Computed values

| crystal | system | functional | remark | result |
|---|---|---|---|---|
| a-InGaZnO (In:Ga:Zn = 2:1:2) | O atom (neighbours Ga at 1.84 Å (which has 4 O), Ga at 1.85 Å (4 O), Zn at 1.98 Å (4 O)), pristine, quenched model 7, 1 eV broadening, energies calibrated against the measured ZnO peak | r2SCAN with half a core hole | such values missed their lab check; a learned potential made the glass | leading-edge position of the O K-edge XAS at σ<sub>abs</sub> = 0.25 Mb 532.78 eV; spectral centroid E<sub>c</sub> of the oxygen K-edge absorption in the range 528 to 548 eV 539.09 eV; O K-edge XAS peak position (1st of 2 peaks) 536.1 eV; O K-edge NEXAFS peak energy (2nd peak out of 2) 538.7 eV |
| amorphous In-Ga-Zn oxide (In:Ga:Zn = 3:1:1) | O atom (neighbours Ga at 1.82 Å (which has 4 O), In at 2.08 Å (6 O), In at 2.13 Å (5 O)), defect-free, quenched sample 6, 1 eV broadening, energy scale calibrated to ZnO's measured peak | r2SCAN with half a core hole | such values missed their lab check; a learned potential made the glass | leading-edge position of the O K-edge XAS at σ<sub>abs</sub> = 0.25 Mb 531.97 eV; spectral centroid E<sub>c</sub> of the oxygen K-edge absorption in the range 528 to 548 eV 538.81 eV; O K-edge XAS peak position (1st of 4 peaks) 533.7 eV; O K-edge NEXAFS peak energy (2nd peak out of 4) 535.6 eV; oxygen K-edge NEXAFS peak position (3rd peak out of 4) 538.2 eV; O K-edge XAS peak position (4th of 4 peaks) 541.3 eV |
| a-InGaZnO (In:Ga:Zn = 2:3:1) | O atom (neighbours Ga at 1.94 Å (which has 6 O), Ga at 1.97 Å (5 O), In at 2.06 Å (5 O); 2.81 Å from the defect) at an O vacancy (charge 0; the missing O was bonded to 2 In and 1 Ga; nearest metals In at 2.2 Å, In at 2.3 Å, Ga at 2.9 Å, In at 3.0 Å and Zn at 3.4 Å), spectral broadening 1 eV, measured ZnO peak used as the energy calibration standard | r2SCAN with half a core hole | such values missed their lab check; a learned potential made the glass; it may ionize in a larger cell | leading-edge position of the O K-edge XAS at σ<sub>abs</sub> = 0.25 Mb 530.29 eV; spectral centroid E<sub>c</sub> of the oxygen K-edge absorption in the range 528 to 548 eV 538.93 eV; O K-edge XAS peak position (1st of 3 peaks) 531.2 eV; O K-edge NEXAFS peak energy (2nd peak out of 3) 534.9 eV; oxygen K-edge NEXAFS peak position (3rd peak out of 3) 540.6 eV |
| amorphous In-Ga-O with In:Ga = 2:1 | O atom (neighbours Ga at 1.89 Å (which has 4 O), Ga at 1.94 Å (4 O), In at 2.39 Å (6 O); 3.24 Å from the defect) at an O vacancy (charge 0; the missing O was bonded to 1 In and 2 Ga; nearest metals In at 1.7 Å, Ga at 1.8 Å, Ga at 2.5 Å, Ga at 3.3 Å and In at 3.4 Å), spectral broadening 1 eV, measured ZnO peak used as the energy calibration standard | r2SCAN with half a core hole | such values missed their lab check; a learned potential made the glass; includes a lasting rearrangement of the glass | leading-edge position of the O K-edge XAS at σ<sub>abs</sub> = 0.25 Mb 531.59 eV; spectral centroid E<sub>c</sub> of the oxygen K-edge absorption in the range 528 to 548 eV 538.64 eV; O K-edge XAS peak position (1st of 3 peaks) 533.9 eV; O K-edge NEXAFS peak energy (2nd peak out of 3) 538.2 eV; oxygen K-edge NEXAFS peak position (3rd peak out of 3) 544.6 eV |
| amorphous In-Zn-O with In:Zn = 1:3 | O atom (neighbours Zn at 1.87 Å (which has 3 O), Zn at 2.02 Å (4 O), Zn at 2.08 Å (4 O), In at 2.26 Å (5 O); 1.49 Å from the defect) at an O vacancy (charge +2; the missing O was bonded to 1 In and 3 Zn; nearest metals Zn at 2.1 Å, Zn at 2.1 Å, In at 2.5 Å, Zn at 2.8 Å and In at 3.3 Å), spectral broadening 1 eV, measured ZnO peak used as the energy calibration standard | r2SCAN with half a core hole | such values missed their lab check; a learned potential made the glass | leading-edge position of the O K-edge XAS at σ<sub>abs</sub> = 0.25 Mb 531.89 eV; spectral centroid E<sub>c</sub> of the oxygen K-edge absorption in the range 528 to 548 eV 538.58 eV; O K-edge XAS peak position (1st of 4 peaks) 534.2 eV; O K-edge NEXAFS peak energy (2nd peak out of 4) 536.0 eV; oxygen K-edge NEXAFS peak position (3rd peak out of 4) 540.3 eV; O K-edge XAS peak position (4th of 4 peaks) 543.9 eV |
| a-InGaZnO (In:Ga:Zn = 1:4:1) | O atom (neighbours Zn at 1.95 Å (which has 5 O), Ga at 1.98 Å (5 O), Ga at 1.99 Å (5 O), Ga at 2.02 Å (5 O)), pristine, quenched model 6, 1 eV broadening, energies calibrated against the measured ZnO peak | r2SCAN with half a core hole | such values missed their lab check; a learned potential made the glass | leading-edge position of the O K-edge XAS at σ<sub>abs</sub> = 0.25 Mb 533.07 eV; spectral centroid E<sub>c</sub> of the oxygen K-edge absorption in the range 528 to 548 eV 539.49 eV; O K-edge XAS peak position (1st of 3 peaks) 535.5 eV; O K-edge NEXAFS peak energy (2nd peak out of 3) 538.6 eV; oxygen K-edge NEXAFS peak position (3rd peak out of 3) 543.5 eV |
| amorphous Ga-Zn-O with Ga:Zn = 1:5 | O atom (neighbours Ga at 1.83 Å (which has 4 O), Zn at 2.04 Å (4 O), Zn at 2.08 Å (4 O), Zn at 2.23 Å (5 O); 3.88 Å from the defect) at an O vacancy (charge +2; the missing O was bonded to 4 Zn; nearest metals Zn at 1.6 Å, Zn at 1.9 Å, Zn at 2.2 Å, Zn at 2.5 Å and Zn at 3.1 Å), spectral broadening 1 eV, measured ZnO peak used as the energy calibration standard | LAK with a full core hole on r2SCAN geometries | such values missed their lab check; a learned potential made the glass; includes a lasting rearrangement of the glass | leading-edge position of the O K-edge XAS at σ<sub>abs</sub> = 0.25 Mb 531.94 eV; spectral centroid E<sub>c</sub> of the oxygen K-edge absorption in the range 528 to 548 eV 538.46 eV; O K-edge XAS peak position (1st of 3 peaks) 534.0 eV; O K-edge NEXAFS peak energy (2nd peak out of 3) 538.8 eV; oxygen K-edge NEXAFS peak position (3rd peak out of 3) 541.7 eV |
| amorphous In-Zn-O with In:Zn = 2:1 | O atom (neighbours Zn at 2.04 Å (which has 4 O), In at 2.14 Å (6 O), In at 2.15 Å (5 O), In at 2.17 Å (5 O)), pristine, quenched model 5, 1 eV broadening, energies calibrated against the measured ZnO peak | r2SCAN with a full core hole | such values missed their lab check; a learned potential made the glass | leading-edge position of the O K-edge XAS at σ<sub>abs</sub> = 0.25 Mb 531.71 eV; spectral centroid E<sub>c</sub> of the oxygen K-edge absorption in the range 528 to 548 eV 538.64 eV; O K-edge XAS peak position (1st of 3 peaks) 533.4 eV; O K-edge NEXAFS peak energy (2nd peak out of 3) 537.3 eV; oxygen K-edge NEXAFS peak position (3rd peak out of 3) 539.1 eV |
| low-density a-InGaZnO<sub>4</sub> (ρ = 5.24 g/cm³) | O atom (neighbours Ga at 1.84 Å (which has 4 O), In at 2.08 Å (5 O), In at 2.18 Å (5 O)), pristine, quenched model 6, 1 eV broadening, energies calibrated against the measured ZnO peak | r2SCAN with half a core hole | such values missed their lab check; a learned potential made the glass | leading-edge position of the O K-edge XAS at σ<sub>abs</sub> = 0.25 Mb 531.91 eV; spectral centroid E<sub>c</sub> of the oxygen K-edge absorption in the range 528 to 548 eV 538.52 eV; O K-edge XAS peak position (1st of 2 peaks) 533.8 eV; O K-edge NEXAFS peak energy (2nd peak out of 2) 536.8 eV |
| amorphous In-Ga-O with In:Ga = 1:5 | O atom (neighbours Ga at 1.81 Å (which has 4 O), Ga at 1.84 Å (4 O), In at 2.25 Å (6 O)), pristine, quenched model 8, 1 eV broadening, energies calibrated against the measured ZnO peak | r2SCAN with half a core hole | such values missed their lab check; a learned potential made the glass | leading-edge position of the O K-edge XAS at σ<sub>abs</sub> = 0.25 Mb 532.69 eV; spectral centroid E<sub>c</sub> of the oxygen K-edge absorption in the range 528 to 548 eV 539.14 eV; position of the only O K-edge absorption peak 537.7 eV |
| amorphous In-Ga-O with In:Ga = 3:1 | O atom (of a hydroxyl; neighbours In at 2.24 Å (which has 6 O), In at 2.40 Å (6 O), In at 2.47 Å (6 O); H at 0.977 Å; 0.98 Å from the defect) at interstitial H (charge +1; as a hydroxyl; nearest metals In at 2.4 Å, In at 2.6 Å, In at 2.6 Å, In at 2.8 Å and In at 2.9 Å), spectral broadening 1 eV, measured ZnO peak used as the energy calibration standard | r2SCAN with half a core hole | such values missed their lab check; a learned potential made the glass | leading-edge position of the O K-edge XAS at σ<sub>abs</sub> = 0.25 Mb 532.76 eV; spectral centroid E<sub>c</sub> of the oxygen K-edge absorption in the range 528 to 548 eV 539.52 eV; O K-edge XAS peak position (1st of 3 peaks) 534.0 eV; O K-edge NEXAFS peak energy (2nd peak out of 3) 538.3 eV; oxygen K-edge NEXAFS peak position (3rd peak out of 3) 540.1 eV |
| amorphous In-Zn oxide (In:Zn = 1:2) | O atom (neighbours Zn at 1.97 Å (which has 4 O), In at 2.09 Å (5 O), In at 2.17 Å (6 O), In at 2.28 Å (5 O)), defect-free, quenched sample 6, 1 eV broadening, energy scale calibrated to ZnO's measured peak | r2SCAN with half a core hole | such values missed their lab check; a learned potential made the glass | leading-edge position of the O K-edge XAS at σ<sub>abs</sub> = 0.25 Mb 531.39 eV; spectral centroid E<sub>c</sub> of the oxygen K-edge absorption in the range 528 to 548 eV 538.71 eV; O K-edge XAS peak position (1st of 2 peaks) 533.2 eV; O K-edge NEXAFS peak energy (2nd peak out of 2) 537.8 eV |